Simulation summary

Within r2SCAN meta-GGA, monoclinic TiNbSi4 (C2/m) is found to have a density of 4.899 g/cm³, a mean nearest-neighbour (NN) spacing of 2.638 Å, a length of lattice vector a of 8.859 Å, a unit-cell parameter b of 3.367 Å, a cell parameter along the c axis of 6.130 Å and a lattice parameter β (conventional cell) of 110.2 degrees.
Within HSE06 hybrid DFT, HfPtO4 (I41md) is found to have a density of 10.35 g/cm³, a mean nearest-neighbour (NN) spacing of 2.001 Å, a length of lattice vector a of 6.660 Å, a cell parameter along the c axis of 6.329 Å and a mean distance between the hafnium site and the 6 closest atoms of 2.067 Å.
Within r2SCAN meta-GGA, monoclinic Si2GeO6 (Cc) is found to have a density of 3.205 g/cm³, a mean nearest-neighbour (NN) spacing of 1.630 Å, a length of lattice vector a of 13.93 Å, a unit-cell parameter b of 4.906 Å, a cell parameter along the c axis of 8.710 Å and a lattice parameter β (conventional cell) of 128.5 degrees.
orthorhombic VSc3O4Br4 (Fmm2) was studied in r²SCAN+D3(BJ), where its density equals 4.017 g/cm³, its mean nearest-neighbour (NN) spacing equals 2.217 Å, its length of lattice vector a equals 7.037 Å, its unit-cell parameter b equals 7.774 Å, its cell parameter along the c axis equals 17.21 Å and its mean interatomic distance between scandium and its 4 nearest neighbouring atoms equals 2.097 Å.
Within r2SCAN meta-GGA, orthorhombic V2Nb3Ge (Cmmm) is found to have a density of 7.891 g/cm³, a mean nearest-neighbour (NN) spacing of 2.719 Å, a length of lattice vector a of 4.305 Å, a unit-cell parameter b of 13.15 Å, a cell parameter along the c axis of 3.369 Å and a mean interatomic distance between vanadium and its 8 nearest neighbouring atoms of 2.745 Å.
Within r2SCAN meta-GGA, tetragonal In4SbAsBi2 (I-4) is found to have a density of 6.377 g/cm³, a mean nearest-neighbour (NN) spacing of 2.756 Å, a length of lattice vector a of 6.548 Å, a cell parameter along the c axis of 13.04 Å and a mean distance between the indium site and the 4 closest atoms of 2.835 Å.
Within r2SCAN meta-GGA, monoclinic GaIn2Cu3O6 (C2/m) is found to have a density of 6.392 g/cm³, a mean nearest-neighbour (NN) spacing of 1.906 Å, a length of lattice vector a of 5.527 Å, a unit-cell parameter b of 9.580 Å, a cell parameter along the c axis of 6.043 Å and a lattice parameter β (conventional cell) of 107.9 degrees.
Within DFT (PBEsol), monoclinic ordered Sc0.5Ga0.5N (C2/m) is found to have a density of 5.721 g/cm³, a mean nearest-neighbour (NN) spacing of 2.131 Å, a length of lattice vector a of 10.21 Å, a unit-cell parameter b of 3.084 Å, a cell parameter along the c axis of 5.328 Å and a lattice parameter β (conventional cell) of 98.87 degrees.
rhombohedral SnAl2SrO6 (R-3) was studied in r2SCAN meta-GGA, where its density equals 4.454 g/cm³, its mean nearest-neighbour (NN) spacing equals 1.969 Å, its length of lattice vector a equals 5.085 Å, its cell parameter along the c axis equals 17.80 Å and its mean interatomic distance between aluminum and its 6 nearest neighbouring atoms equals 1.940 Å.
Within r2SCAN meta-GGA, orthorhombic TaSn2ScO6 (Amm2) is found to have a density of 6.680 g/cm³, a mean nearest-neighbour (NN) spacing of 1.993 Å, a length of lattice vector a of 8.012 Å, a unit-cell parameter b of 5.867 Å, a cell parameter along the c axis of 5.916 Å and a mean distance between the tin site and the 3 closest atoms of 2.250 Å.
Within DFT (PBEsol), Zn3S2Se (Cmc21) is found to have a density of 4.644 g/cm³, a mean nearest-neighbour (NN) spacing of 2.340 Å, a length of lattice vector a of 11.54 Å, a unit-cell parameter b of 6.660 Å, a cell parameter along the c axis of 6.312 Å and a mean distance between the zinc site and the 4 closest atoms of 2.360 Å.
Within HSE06 hybrid DFT, tetragonal AuNaRb2O (P4/mmm) is found to have a density of 4.599 g/cm³, a mean nearest-neighbour (NN) spacing of 2.768 Å, a length of lattice vector a of 5.731 Å, a cell parameter along the c axis of 4.473 Å and a mean distance between the rubidium site and the 2 closest atoms of 2.865 Å.
In the lab, TiS (rhombohedral, high temperature form) shows a density of 4.5 g/cm³. Within r2SCAN meta-GGA, orthorhombic TiS (Cmcm) is found to have a density of 4.477 g/cm³, a mean nearest-neighbour (NN) spacing of 2.476 Å, a length of lattice vector a of 3.265 Å, a unit-cell parameter b of 5.660 Å, a cell parameter along the c axis of 6.418 Å and a mean distance between the sulfur site and the 6 closest atoms of 2.476 Å.
Within HSE06+D3, Ga2TeSe (P-6m2) (+2.4% uniaxial strain along [11-20]) is found to have a density of 5.116 g/cm³, a mean nearest-neighbour (NN) spacing of 2.505 Å, a minimum distance from Se to its nearest neighbors of 2.502 Å, a largest Se–ligand distance in the first coordination shell of 2.529 Å and a mean ε_trans of -0.713 %.
tetragonal Mg3GeS4 (I-42m) was studied in r2SCAN meta-GGA, where its density equals 2.372 g/cm³, its mean nearest-neighbour (NN) spacing equals 2.474 Å, its length of lattice vector a equals 5.772 Å, its cell parameter along the c axis equals 11.51 Å and its mean distance between the sulfur site and the 4 closest atoms equals 2.499 Å.
cubic Zr3MgAs (Pm-3m) was studied in r2SCAN meta-GGA, where its density equals 4.876 g/cm³, its mean nearest-neighbour (NN) spacing equals 2.721 Å, its length of lattice vector a equals 5.026 Å and its mean distance between the arsenic site and the 6 closest atoms equals 2.513 Å.
Experimentally, TiCaO3 (orthorhombic phase II, Pnma) has a density of 4.1 g/cm³ (298 K). Within r2SCAN meta-GGA, rhombohedral TiCaO3 (R3c) is found to have a density of 3.982 g/cm³, a mean nearest-neighbour (NN) spacing of 1.970 Å, a length of lattice vector a of 5.422 Å, a cell parameter along the c axis of 13.36 Å and a mean distance between the calcium site and the 6 closest atoms of 2.429 Å.
In the lab, HfSiO4 (I41/amd) shows a density of 6.97 g/cm³ (hafnon, calculated from X-ray cell, synthetic) and a = 6.581, c = 5.967 Å. Within r2SCAN meta-GGA, tetragonal HfSiO4 (I41/amd) is found to have a density of 7.009 g/cm³, a mean nearest-neighbour (NN) spacing of 1.704 Å, a length of lattice vector a of 6.556 Å, a cell parameter along the c axis of 5.966 Å and a mean interatomic distance between hafnium and its 8 nearest neighbouring atoms of 2.182 Å.
Within r2SCAN meta-GGA, rhombohedral Cu3Pd2NiP6 (R-3) is found to have a density of 6.194 g/cm³, a mean nearest-neighbour (NN) spacing of 2.380 Å, a length of lattice vector a of 6.300 Å, a cell parameter along the c axis of 15.16 Å, a mean interatomic distance between nickel and its 8 nearest neighbouring atoms of 2.373 Å and a mean interatomic distance between palladium and its 8 nearest neighbouring atoms of 2.475 Å.
Within r2SCAN meta-GGA, Ni3Sb (P63/mmc) is found to have a density of 9.844 g/cm³, a mean nearest-neighbour (NN) spacing of 2.566 Å, a length of lattice vector a of 5.234 Å, a cell parameter along the c axis of 4.235 Å and a mean distance between the antimony site and the 12 closest atoms of 2.621 Å.
orthorhombic LuGeNO2 (Imma) was studied in r2SCAN meta-GGA, where its density equals 9.235 g/cm³, its mean nearest-neighbour (NN) spacing equals 1.991 Å, its length of lattice vector a equals 5.269 Å, its unit-cell parameter b equals 7.397 Å, its cell parameter along the c axis equals 5.418 Å and its mean distance between the lutetium site and the 11 closest atoms equals 2.627 Å.
Within r2SCAN meta-GGA, tetragonal Ag4Nb (I4/m) is found to have a density of 10.09 g/cm³, a mean nearest-neighbour (NN) spacing of 2.860 Å, a length of lattice vector a of 6.415 Å, a cell parameter along the c axis of 4.193 Å and a mean interatomic distance between silver and its 12 nearest neighbouring atoms of 2.902 Å.
hexagonal Ta3C2As (P63/mmc) was studied in r2SCAN meta-GGA, where its density equals 13.62 g/cm³, its mean nearest-neighbour (NN) spacing equals 2.288 Å, its length of lattice vector a equals 3.220 Å, its cell parameter along the c axis equals 17.43 Å and its first-shell ⟨d⟩ at the Ta site equals 2.230 Å.
Within r2SCAN meta-GGA, Pd3Al (P63/mmc) is found to have a density of 9.884 g/cm³, a mean nearest-neighbour (NN) spacing of 2.696 Å, a length of lattice vector a of 5.541 Å, a cell parameter along the c axis of 4.376 Å and a mean distance between the palladium site and the 12 closest atoms of 2.743 Å.
Zn2Si (Fm-3m) was studied in r2SCAN meta-GGA, where its density equals 5.296 g/cm³, its mean nearest-neighbour (NN) spacing equals 2.529 Å, its length of lattice vector a equals 5.840 Å and its mean distance between the zinc site and the 4 closest atoms equals 2.529 Å.
Within r2SCAN meta-GGA, CsNbS2 (P-6m2) is found to have a density of 5.316 g/cm³, a mean nearest-neighbour (NN) spacing of 2.746 Å, a length of lattice vector a of 3.532 Å, a cell parameter along the c axis of 8.385 Å and a mean distance between the cesium site and the 14 closest atoms of 3.555 Å.
Within r2SCAN meta-GGA, tetragonal Ga7As6N (I-4m2) is found to have a density of 5.434 g/cm³, a mean nearest-neighbour (NN) spacing of 2.366 Å, a length of lattice vector a of 3.904 Å, a cell parameter along the c axis of 38.16 Å and a mean distance between the nitrogen site and the 4 closest atoms of 2.147 Å.
Within HSE06 hybrid DFT, monoclinic ZrCdGeO5 (C2/c) is found to have a density of 5.146 g/cm³, a mean nearest-neighbour (NN) spacing of 1.869 Å, a length of lattice vector a of 7.676 Å, a unit-cell parameter b of 8.779 Å, a cell parameter along the c axis of 7.716 Å and a lattice parameter β (conventional cell) of 117.8 degrees.
Within HSE06 hybrid DFT, monoclinic InTl2K3I6 (Cm) is found to have a density of 4.263 g/cm³, a mean nearest-neighbour (NN) spacing of 3.555 Å, a length of lattice vector a of 8.523 Å, a unit-cell parameter b of 14.76 Å, a cell parameter along the c axis of 9.136 Å and a lattice parameter β (conventional cell) of 108.1 degrees.
tetragonal CuNb (P4/mmm) was studied in r2SCAN meta-GGA, where its density equals 8.791 g/cm³, its mean nearest-neighbour (NN) spacing equals 2.744 Å, its length of lattice vector a equals 2.744 Å, its cell parameter along the c axis equals 3.925 Å and its mean distance between the copper site and the 12 closest atoms equals 2.754 Å.
trigonal Ru3Si2 (P-3m1) was studied in r2SCAN meta-GGA, where its density equals 8.621 g/cm³, its mean nearest-neighbour (NN) spacing equals 2.421 Å, its length of lattice vector a equals 3.981 Å, its cell parameter along the c axis equals 5.043 Å and its first-shell ⟨d⟩ at the Ru site equals 2.668 Å.
hexagonal Co5W (P-62m) was studied in DFT (PBEsol), where its density equals 12.14 g/cm³, its mean nearest-neighbour (NN) spacing equals 2.456 Å, its length of lattice vector a equals 4.354 Å, its cell parameter along the c axis equals 3.987 Å and its mean distance between the cobalt site and the 12 closest atoms equals 2.486 Å.